{"compound": "ordered Mg1.75Cd0.25Si", "space_group": "P-43m", "method": "B3PW91", "calculated minimum direct energy gap [eV]": 0.404}
{"compound": "GeAs4S7", "space_group": "P-3m1", "system": "lattice fixed to that of GeSb4S7", "method": "HSEsol", "calculated minimum direct energy gap [eV]": 1.037}